First-principles data

| formula | symmetry | theory | calculated band-gap energy [eV] | experiment |
|---|---|---|---|---|
| thallium gallium telluride | I4/mcm, #140 | HSE06 hybrid DFT | 0.9 | band gap 1.2 eV (indirect) |
| CdSn$_{2}$O$_{2}$Br$_{2}$ | C2/m, #12 | HSE06 hybrid DFT | 2.8 | - |